When As on Si's site next to Cl on C's site in 4H-SiC in P63mc (4H polytype, charge -1, spin 1/2, on the hexagonal site of C and the hexagonal site of Si, about C1 symmetry, nucleus: As with 3 C at 1.91 Å and 3 Si at 2.52 to 2.53 Å, part of the defect, 4.18 Å from the atom with the most spin) is calculated with r²SCAN on HSE06 geometries, the ⁷⁵As nuclear quadrupole coupling constant is -204 MHz and the spin-up minus spin-down electron count in the atom's Voronoi cell is 0.000 electrons.
We ran rev-vdW-DF2 on the band of the bend of OH bonded to Si (the lower in wavenumber of 2 such; 2 modes per cell) at the reacting site before the step Al-O-H* + HfCl4 → Al-O-HfCl3* + HCl (earlier: AlMe3 monomer binds at O-H and loses Me as CH4, then H2O replaces the grafted group's Me with OH, releasing CH4 (twice)) on SiO2(101) (α-cristobalite, 4.9 single silanols/nm²) (1.6 nm² supercell) (remark: such values missed their lab check in r2SCAN+rVV10; less sure, as it couples to atoms that were held) and found that its intensity-weighted band center in the harmonic approximation is 830 1/cm.
When an O atom (bonded to 2 In and 1 Zn; 3.63 Å from the defect) at interstitial H (charge -1; as a hydroxyl; nearest metals Zn at 2.5 Å, Zn at 2.7 Å, In at 2.7 Å, In at 3.0 Å and In at 3.0 Å) in amorphous In-Zn oxide (In:Zn = 2:1) is calculated with HSE06 on r²SCAN geometries (remark: such values missed their lab check; a learned potential made the glass; the structure isn't a minimum in HSE06; it may ionize in a larger cell; metals trap two of the electrons, and in HSE06 such forms are almost never as stable as charge +1; includes a lasting rearrangement of the glass), the ¹⁷O C_Q is 5.10 MHz.
When MoS2 in P63/mmc (2H polytype, in tension along [10-10], other stresses relaxed) is calculated with r²SCAN+rVV10, the minimum Mo–S distance at maximum stress among atoms that are neighbors in the unstrained crystal is 2.39 Å and the largest separation of initially neighbouring molybdenum and sulfur atoms at the highest stress reached is 2.75 Å.
When the reactant complex of the gas-phase ligand exchange MoO2(C2H5)Br + Zn(C2H5)2 → MoO2(C2H5)2 + Zn(C2H5)Br (singlet) is calculated with ωB97X-D3(BJ), the Mo–Br distance (bond broken in the reaction) is 2.40 Å, the Mo-Br Mayer bond order (bond broken by the reaction) is 1.03, the Zn–C distance (bond broken in the reaction) is 1.97 Å, the Zn-C Mayer bond order (bond broken by the reaction) is 0.96, the Mo–C separation for the bond created by the reaction is 3.69 Å and the Mo-C Mayer bond order (bond formed by the reaction) is 0.00.
We ran LAK with a full core hole on r²SCAN geometries on an O atom (neighbours Zn at 1.98 Å (which has 4 O), Zn at 2.00 Å (4 O), In at 2.15 Å (5 O), In at 2.25 Å (6 O); 2.56 Å from the defect) at an O vacancy (charge 0; the missing O was bonded to 1 In and 2 Zn; nearest metals Zn at 1.6 Å, Zn at 1.6 Å, In at 2.1 Å, Zn at 2.8 Å and In at 3.0 Å) in a-InGaZnO (In:Ga:Zn = 1:1:2) (broadening = 1 eV, energy calibrated to expt. ZnO peak) (remark: not checked against measurements; a learned potential made the glass) and found that its σ_peak (O K-edge absorption, 1st of 2 peaks) is 0.78 Mb and its O K-edge XANES peak height (absolute cross section, 2nd of 2 peaks) is 0.82 Mb.
When a Zn atom (bonded to 5 O; 3.90 Å from the defect) at an O vacancy (charge 0; the missing O was bonded to 1 In and 2 Ga; nearest metals Ga at 1.8 Å, In at 1.8 Å, Ga at 2.8 Å, Ga at 3.3 Å and Zn at 3.3 Å) in a-InGaZnO (In:Ga:Zn = 1:3:2) is calculated with r²SCAN (remark: not checked against measurements; a learned potential made the glass; with the core hole its sign may differ), the Zn 1s binding energy shift without final-state effects, relative to the Zn average in the defect-free film is -0.10 eV and the defect-induced initial-state shift in the Zn 1s binding energy of the same atom is -0.47 eV.
We ran r²SCAN on the H-vacancy pair (H_i–Va_Zn) in cubic ZnSe (lowest-energy configuration for each charge state) (remark: not checked against measurements) and found that its lowest principal value of the force dipole tensor at defect charge q = -1, Fermi level at the top of the valence band (positive when it dilates the crystal) is -3.9 eV, its middle principal elastic dipole moment at charge -1, Fermi level at VBM (sign convention: positive expands the crystal) is -2.1 eV and its highest principal component of the elastic dipole tensor, P_max (charge state -1, Fermi level at the valence band maximum, positive for expansion of the host) is -2.1 eV.
When Sn at the symmetric tilt GB in hcp Ru with boundary plane (20-21) and tilt axis [1-210] (substitutional (Ru replaced), solute loading 1.39 atoms per nm²) is calculated with LAK + Landauer transport (remark: the same calculation in r2SCAN missed its lab check on pure metals' clean boundaries; may not be converged), the excess specific resistance relative to the clean boundary is 0.105 fΩ m², the Sharvin-corrected specific resistance is 0.571 fΩ m², the ⟨R⟩, average electron reflection probability is 46.2 % and the area-normalised Landauer conductance, G/A is 0.8099 ×10¹⁵ S/m².
We ran ωB97M-V//ωB97X-D3(BJ) on the gas-phase dissociative ionization e⁻ + BCl2(hfac) → BCl2 + hfac⁺ (rearranged) + 2 e⁻ (hfac: hexafluoroacetylacetonato) (remark: not checked against measurements) and found that its thermodynamic threshold (T = 0 K) is 15.55 eV.
We ran r²SCAN on La-site Al (Al_La) in hexagonal La2O3 in P-3m1 and found that its d_min(Al–O), q = +2 is 1.76 Å, its off-centre displacement of the Al atom at charge +2 is 0.62 Å, its d_min(Al–O), q = 0 is 1.79 Å, its off-centre displacement of the Al atom at charge 0 is 0.86 Å, its d_min(Al–O), q = -1 is 1.78 Å and its off-centre displacement of the Al atom at charge -1 is 0.85 Å.
We ran r²SCAN ΔSCF on r²SCAN+rVV10 geometries on an F atom (bonded to 3 Ti of the surface; one of 2 alike) of reacted hexafluoroacetylacetone (enol) (split into C5HF4O2 (on Ti), 2 × F (on Ti) and H (on Ti)) on pristine Ti(0001) (0.84 nm⁻² coverage) (remark: its lab check passed, but had no case like this; other products may be lower) and found that its F 1s binding energy (referenced to the Fermi level, calibrated to one measured line) is 685.85 eV.
We ran ωB97M-V without VV10//ωB97X-D3(BJ) on gaseous Sc(OAc)3 (name: tris(acetato)scandium) (remark: not checked against measurements) and found that its mean static electronic polarizability volume α′ is 17.2 Å^3.
When the Co interstitial (Co_i) in rhombohedral ZnInGaO4 in R3m is calculated with r²SCAN with HSE06 band edges (remark: a lower state may be missing; a further charge may be stable), the minimum stable charge q_min is 0.00 e.
When Hf-site Sn (Sn_Hf) in zircon-type HfSiO4 (charge -1, spin 1/2, about D2d symmetry, nucleus: Hf with 8 O at 2.08 to 2.32 Å, 3.61 Å from the atom with the most spin, mean of 4 alike) is calculated with DD-PBE0 on HSE06 geometries (remark: this charge is never the stable one; the isotropic part lacks core polarization), the isotropic hyperfine coupling constant of ¹⁷⁷Hf is -1.67 MHz and the ¹⁷⁷Hf dipolar HFC A_dip (A∥ = A_iso + 2A_dip) is 0.02 MHz.
We ran r²SCAN+rVV10 on the reaction Sc-O + HF → Sc-F + H-O of one molecule with one Sc-O bond in Sc2O3 with an amorphous structure (single 2.06 Å bond chosen for low ETS, 6 O around the attacked Sc and 4 Sc around the leaving O, whose other bonds make 98°, 103° and 145° with this one) (remark: this method missed its lab check on reaction energies; a learned potential made the glass; other bonds change too; the search is unsure in glasses with a metal; the molecule falls apart with no barrier; the attacked bond doesn't fully break) and found that its reaction free energy ΔG (T = 25 °C, p = 1 bar for each gas) is -1.29 eV, its reaction free energy ΔG (T = 400 °C, p = 1 bar for each gas) is -0.74 eV and its reaction free energy ΔG (T = 900 °C, p = 1 bar for each gas) is -0.03 eV.
When the bimolecular gas-phase insertion step SiHCl + ScCl3 → Sc(SiHCl2)Cl2 is calculated with ωB97X-D3(BJ) (remark: a species has a lower isomer; the bond is only partly broken in the product), the entropy of reaction at 298 K and 1 bar is -155.2 J/(mol K) and the change in zero-point energy on reaction is 9.3 kJ mol⁻¹.
When the gas-phase dissociative electron attachment e⁻ + PtMe3(NH2) → PtMe2(NH2)⁻ + CH3 is calculated with r²SCAN-D4//ωB97X-D3(BJ) (remark: not checked against measurements), the thermodynamic threshold (T = 0 K) is 0.00 eV.
When the H-Li pair (H_i–Li_Ga) in monoclinic Ga2O3 (charge +1, spin 1, on the Ga site with 4 O at a mean 1.84 Å, about Cs symmetry, nucleus: Ga with 4 O at 1.82 to 1.85 Å, 3.25 Å from the atom with the most spin) is calculated with DD-PBE0 on HSE06 geometries, the ⁶⁹Ga quadrupole coupling constant is -18.6 MHz and the spin-up minus spin-down electron count in the atom's Voronoi cell is -0.004 electrons.
When the Ga-C pair (Ga_Zr–C_O) in monoclinic ZrO2 in P21/c (charge 0, spin 1/2, on the O site with 3 Zr at a mean 2.09 Å, about C1 symmetry, nucleus: Zr with 7 O at 2.05 to 2.30 Å and 1 C at 2.76 Å, 2.76 Å from the atom with the most spin) is calculated with r²SCAN on HSE06 geometries (remark: this charge is never the stable one), the ⁹¹Zr nuclear quadrupole coupling constant (NQCC) is -27.2 MHz and the spin-up minus spin-down electron count in the atom's Voronoi cell is 0.043 electrons.
We ran HISS on a V_O–2F complex near the a-SiO2/β-Ga2O3(-201) interface (1.0 Å from interface 1 on the β-Ga2O3 side) (remark: one site in one model; shallow levels aren't counted) and found that its thermodynamically stable charge state with Fermi level at the valence band edge of β-Ga2O3 is 1 e and its stable charge with the Fermi level at the CBM of β-Ga2O3 is 0.00 e.
When Ga-site Rh (Rh_Ga) in CuAu-type In0.5Ga0.5As (M_tot = 1 μ_B at q = +1, M_tot = 2 μ_B at q = 0) is calculated with DD-r²SCAN (remark: the spin is unsure; from an extrapolated curve; such barriers missed their lab check, and real ones can be far lower), the classical barrier to hole trapping by the defect in charge state 0, from configuration-coordinate curves is 0.07 eV.
When a Hf atom (bonded to 6 O at 1.96 to 2.26 Å; 3.0 Å from the defect's centre; 3.0 Å into the amorphous HfO2 from the interface) at an O vacancy with added 2 H (charge +4; 1.8 Å into the amorphous HfO2 from the interface) in a stack of a-HfO2 on a-InGaZn4O7 is calculated with HSE06 ΔSCF (remark: atoms' shifts narrowly missed their lab check; one small model of the interface; includes a wider rearrangement of the stack; the passivant doesn't stay bonded at the defect; the frozen core made Hf's shifts 21% too large in test molecules), the Hf 4f binding energy shift with respect to the same atom without the defect is 0.97 eV.
When N2H4* → NH2NH* + H* on Mo(110) precovered with 3.6 PF3/nm² (1.12 nm² surface supercell) is calculated with harmonic transition-state theory on rev-vdW-DF2 (remark: this method missed its lab check on clean surfaces' barriers; the barrier may be too high, as the path starts above the reactants' lowest state), the log10 kf(200 °C) in s⁻¹ is 5.4, the log10 kf(300 °C) in s⁻¹ is 6.7, the log10 kf(400 °C) in s⁻¹ is 7.7 and the log10 of the reverse rate coefficient in s⁻¹ per surface site at 300 °C, for unit coverages of the reacting species is -2.9.
We ran HSE06 on r²SCAN geometries on an O atom (bonded to 1 In and 2 Ga; 2.63 Å from the defect) at an O vacancy holding one H (charge -1; as H on metal; the missing O was bonded to 1 In, 1 Ga and 1 Zn; nearest metals Ga at 1.5 Å, In at 1.8 Å, Zn at 2.3 Å, In at 3.4 Å and Ga at 3.6 Å) in a-InGaZnO (In:Ga:Zn = 1:4:1) (remark: such values missed their lab check; a learned potential made the glass; metals trap two of the electrons, and in HSE06 such forms are almost never as stable as charge +1) and found that its ¹⁷O C_Q is 4.88 MHz.
We ran PBEsol on HSE06 geometries on Pt on Si's site in zinc-blende SiGe in F-43m (an ordered alloy, charge +1, spin 1/2, about C3v symmetry, nucleus: Si with 4 Ge at 2.40 Å, 7.8 Å from the atom with the most spin, mean of 3 alike) (remark: sensitive to the k-mesh; the isotropic part lacks core polarization) and found that its isotropic ²⁹Si hyperfine parameter A_iso is -5.69 MHz and its anisotropic HF interaction constant b for ²⁹Si (defined by A∥ = a + 2b) is -1.71 MHz.
When MoH2Cp2 adsorbed on Si-terminated tetragonal MoSi2(112) precovered with 7.3 H per nm² (1.65 nm² surface supercell) is calculated with r²SCAN+rVV10//rev-vdW-DF2 (remark: the same calculation in rev-vdW-DF2 missed its lab check on clean surfaces; the surface itself rearranges), the adsorption energy, with more negative values meaning stronger binding is -1.56 eV.
We ran r²SCAN+rVV10 on the reaction GaCl(g) → GaCl* (adsorption of a growth species) on clean AlAs(001) with the β form of the centred (4×4) reconstruction (1.28 nm² surface cell) (remark: a bond of the slab itself opens) and found that its change in the cell's outward dipole (with the molecule adsorbed, from the slab before adsorption) is -0.32 e Å.
We ran DD-r²SCAN on the W-Ga pair (W_Hf–Ga_Hf) in ordered Hf0.5Zr0.5O2 in Pc (atomically ordered alloy, global-minimum geometry for each charge state q) (remark: the supercell may bias an open shell's anisotropy; not checked against measurements) and found that its slope of defect formation energy vs. (001) biaxial tensile strain, charge state -1, Fermi level at VBM is 58 meV/% and its slope of defect formation energy vs. tensile strain, uniaxial stress along [100], charge -1, Fermi level at the valence band edge is 21 meV/%.
We ran HISS on Ga-site Mo (Mo_Ga) in zinc-blende GaAs in F-43m (M_tot = 1 μ_B at q = 0, M_tot = 0 μ_B at q = -1) (remark: the spin is unsure) and found that its total mass-weighted distortion ΔQ (0/-1) is 1.04 amu^½ Å and its largest shift in atomic position between the relaxed 0 and -1 charge states is 0.03 Å.
We ran LAK on r²SCAN+rVV10 geometries on HfS2 (P-3m1) with 4.17% of the Hf sites occupied by V (6.2×10²⁰ cm⁻³) (layered crystal in bulk form, neutral dopant superlattice, r2SCAN+rVV10 cell parameters of the undoped host, SOC excluded) (remark: not checked against measurements) and found that its band center of the lowest minority-spin V d-derived CB state above the valence-band maximum is 1.77 eV, its bottom edge of the lowest V d level (minority spin) in the CB relative to the VBM is 1.37 eV, its upper band edge of the lowest minority-channel V d state in the conduction band relative to the VBM is 2.17 eV, its filling fraction of the lowest-lying minority-spin V d state in the conduction band is 0.0 % and its V character of the lowest minority spin V d-derived conduction-band level is 52 %.
We ran HSE06 on r²SCAN geometries on an O atom (bonded to 2 In and 1 Ga; 2.61 Å from the defect) at an O vacancy holding one H (charge -1; as H on metal; the missing O was bonded to 4 In; nearest metals In at 1.8 Å, In at 1.9 Å, In at 2.1 Å, In at 2.8 Å and Ga at 3.7 Å) in a-InGaZnO (In:Ga:Zn = 5:1:3) (remark: such values missed their lab check; a learned potential made the glass; it may ionize in a larger cell; metals trap two of the electrons, and in HSE06 such forms are almost never as stable as charge +1) and found that its ¹⁷O C_Q is 5.91 MHz.